At the PBEsol level, Co4CuGa5 in P4/mmm shows a formation energy of -0.27 eV per atom. According to RPA@r²SCAN, A15 Mo3Ge in Pm-3n has a formation energy of -0.17 eV per atom. As measured, it has a formation enthalpy of -21 kJ/mol, or -0.0544 eV/atom. According to optPBE-vdW, AlGa4PSb4 in Imm2 (remark: doubtful: it includes the strain energy of another functional's geometry) has a formation energy of -0.19 eV per atom. According to MS-B86bl, Ga3PtSc2YGe2 in Amm2 (remark: doubtful: it includes the strain energy of another functional's geometry) has a formation energy of -0.86 eV per atom. At the PET-MAD-S 1.6+D3(BJ) (machine-learned potential) level, AsSe2 in C2/m shows a formation energy of -0.08 eV per atom. According to BEEF-vdW, PbBi2S4 in R-3m has a formation energy of -0.49 eV per atom. At the HSE06 level, Ga3NiSr in I4mm (remark: doubtful: it includes the strain energy of another functional's geometry) shows a formation energy of -0.44 eV per atom. According to HSE06, Pb5GeSe6 in P-62m has a formation energy of -0.41 eV per atom. According to mBEEF, MgZrPdCu in F-43m (remark: doubtful: it includes the strain energy of another functional's geometry) has a formation energy of -0.52 eV per atom. According to LDA, Tl2MgSiTe2Se2 in C2 has a formation energy of -0.47 eV per atom. At the SOGGA11 level, Ti3TaCo8 in P-4m2 (remark: doubtful: it includes the strain energy of another functional's geometry) shows a formation energy of -0.24 eV per atom. At the TM level, BiSn8Ba3 in P3m1 (remark: doubtful: it includes the strain energy of another functional's geometry) shows a formation energy of -0.51 eV per atom. According to r²SCAN+D3(BJ), SnNbTi2 in Ama2 has a formation energy of -0.32 eV per atom. At the r2SCAN level, Al2In4Sr3 in C2/m shows a formation energy of -0.47 eV per atom. At the MACE-MPA-0 (machine-learned potential) level, PtSTe in P21/m (remark: doubtful: it relaxed to a cell whose proportions differ from the given one's by over 8%) shows a formation energy of -0.37 eV per atom. At the r²SCAN+SOC level, Hf2CBi in P6_3/mmc (remark: doubtful: it includes the strain energy of another functional's geometry) shows a formation energy of -0.67 eV per atom.